First-principles data

1. tetragonal potassium tetrabromoplatinate in #123, +2.4% biaxial strain in the (001) plane: r²SCAN elastic strain energy 3.259 meV atom⁻¹, avg. in-plane stress (+ = tension) 0.648 GPa
2. monoclinic ordered GeS0.25Te0.75 in #6, +4.5% biaxial strain in the (010) plane, other dimensions held: LDA (remark: doubtful) elastic strain energy 24.99 meV atom⁻¹
3. PtPdNi2Ge4 in Pm, -1.2% biaxial strain in the (001) plane: MACE-MPA-0 (machine-learned potential) elastic strain energy 2.395 meV atom⁻¹, avg. in-plane stress (+ = tension) -2.140 GPa
4. hexagonal RbAlSiO4 in #173, -3% uniaxial strain along [11-20]: PET-OMAD-S+D3(BJ) (machine-learned potential) elastic strain energy 3.449 meV atom⁻¹, tension-positive uniaxial stress -2.354 GPa
5. W3MoSi8 in C2/m, -0.75% uniaxial strain along [010]: MACE-MPA-0 (machine-learned potential) elastic strain energy 1.039 meV atom⁻¹, tension-positive uniaxial stress -3.302 GPa
6. rhombohedral ordered In0.5Al0.5P0.5Sb0.5 in #160, +2% uniaxial strain along [11-20], other dimensions held: PBE elastic strain energy 3.181 meV atom⁻¹, tension-positive uniaxial stress 1.805 GPa
7. orthorhombic Nb2WVO8 in #35, -4.5% biaxial strain in the (001) plane, other dimensions held: PBEsol (remark: doubtful) elastic strain energy 95.32 meV atom⁻¹, avg. in-plane stress (+ = tension) -31.61 GPa
8. tetragonal hafnium dioxide in #137, -1% uniaxial strain along [001]: PET-OMat-S (machine-learned potential) elastic strain energy 0.914 meV atom⁻¹, tension-positive uniaxial stress -2.686 GPa
9. rhombohedral TiNiSi4 in #166, +1% uniaxial strain along [11-20], other dimensions held: MACE-MPA-0 (machine-learned potential) elastic strain energy 0.774 meV atom⁻¹, tension-positive uniaxial stress 1.676 GPa
10. rhombohedral Ga3PO7 in #160, +3% biaxial strain in the (0001) plane, other dimensions held: GFN1-xTB (tight binding) elastic strain energy 15.92 meV atom⁻¹, avg. in-plane stress (+ = tension) 6.773 GPa
11. orthorhombic PbSnSTe in #25, -0.5% biaxial strain in the (001) plane: SevenNet-l3i5 (machine-learned potential) elastic strain energy 0.276 meV atom⁻¹, avg. in-plane stress (+ = tension) -0.281 GPa
12. monoclinic lithium metatitanate, +1% biaxial strain in the (100) plane: rigid-ion Morse (force field) elastic strain energy 0.966 meV atom⁻¹, avg. in-plane stress (+ = tension) 1.662 GPa
13. Zn5S2Se2Te in R3m, +2.4% biaxial strain in the (10-10) plane, other dimensions held: PBE elastic strain energy 10.09 meV atom⁻¹, avg. in-plane stress (+ = tension) 2.897 GPa
14. delta′-dititanium nitride, +2% biaxial strain in the (001) plane: PET-OMAD-S (machine-learned potential) elastic strain energy 11.58 meV atom⁻¹, avg. in-plane stress (+ = tension) 7.185 GPa
15. Ti2SiGe3 in C222, +2% biaxial strain in the (001) plane, other dimensions held: MACE-MPA-0 (machine-learned potential) elastic strain energy 11.19 meV atom⁻¹, avg. in-plane stress (+ = tension) 5.404 GPa
16. tetragonal ordered Ba0.5Sr0.5TiO3 in #123, +1.5% uniaxial strain along [001], other dimensions held: PET-OMat-S (machine-learned potential) elastic strain energy 2.438 meV atom⁻¹, tension-positive uniaxial stress 4.004 GPa
17. monoclinic ordered Ga0.75Al0.25N in #6, -3% biaxial strain in the (001) plane, other dimensions held: PBEsol elastic strain energy 31.27 meV atom⁻¹, avg. in-plane stress (+ = tension) -15.74 GPa
18. tetragonal ordered TlTa0.5Nb0.5O3 in #123, +2% uniaxial strain along [110]: PBE (remark: doubtful: it includes the strain energy of another functional's geometry) elastic strain energy 0.039 meV atom⁻¹
19. orthorhombic Zr2VRu3Si3 in #38, +2% biaxial strain in the (001) plane: SevenNet-0 (machine-learned potential) elastic strain energy 7.043 meV atom⁻¹, avg. in-plane stress (+ = tension) 3.635 GPa
20. Sc5InN6 in Cmmm, +1.5% shear strain between [100] and [001]: SevenNet-0 (machine-learned potential) elastic strain energy 0.941 meV atom⁻¹, τ 1.713 GPa
21. NbMo2CN2 in P-6m2, -0.5% biaxial strain in the (11-20) plane: PET-OMat-S (machine-learned potential) elastic strain energy 1.173 meV atom⁻¹, avg. in-plane stress (+ = tension) -3.669 GPa
22. orthorhombic ordered Ge0.875Si0.125 in #25, -1.5% biaxial strain in the (100) plane: PBEsol elastic strain energy 5.423 meV atom⁻¹, avg. in-plane stress (+ = tension) -2.577 GPa
23. ZrTiO4 in I-4m2, +1% biaxial strain in the (001) plane: rigid-ion Morse (force field) elastic strain energy 3.222 meV atom⁻¹, avg. in-plane stress (+ = tension) 3.954 GPa
24. SnSSe in Cm, -1% biaxial strain in the (001) plane: PET-OMat-S+D3(BJ) (machine-learned potential) elastic strain energy 1.001 meV atom⁻¹, avg. in-plane stress (+ = tension) -0.681 GPa
25. rhombohedral arsenic, -2.4% uniaxial strain along [1-100]: LDA elastic strain energy 4.144 meV atom⁻¹, tension-positive uniaxial stress -2.777 GPa
26. KHgSb in P63/mmc, -1.5% uniaxial strain along [1-100]: PBE elastic strain energy 0.968 meV atom⁻¹, tension-positive uniaxial stress -0.505 GPa
27. Zr3P2S3 in P-62m, -1% uniaxial strain along [0001]: PET-OMAD-S (machine-learned potential) elastic strain energy 0.821 meV atom⁻¹, tension-positive uniaxial stress -1.352 GPa
28. beta-tin(IV) nitride, +1.5% uniaxial strain along [11-20], other dimensions held: PBE elastic strain energy 1.614 meV atom⁻¹, tension-positive uniaxial stress 2.224 GPa
29. ordered Sn0.5Ge0.5STe0.5Se0.5, two-dimensional (2D) nanosheet, +3% uniaxial strain in its plane, at right angles to a shortest lattice vector, other dimensions held: PBE elastic strain energy 6.421 meV atom⁻¹, uniaxial membrane stress (negative in compression) 1.689 N/m
30. rhombohedral Zr2TaNb2N5 in #160, -2.25% biaxial strain in the (0001) plane: PET-MAD-S 1.6 (machine-learned potential) elastic strain energy 10.45 meV atom⁻¹, avg. in-plane stress (+ = tension) -6.213 GPa
31. trigonal ordered InTe0.5Se0.25S0.25 in #156, -3% biaxial strain in the (0001) plane: PET-OMat-S+D3(BJ) (machine-learned potential) elastic strain energy 12.78 meV atom⁻¹, avg. in-plane stress (+ = tension) -2.281 GPa
32. orthorhombic RhPtO4 in #47, -1.2% biaxial strain in the (001) plane: SevenNet-0 (machine-learned potential) elastic strain energy 5.512 meV atom⁻¹, avg. in-plane stress (+ = tension) -6.692 GPa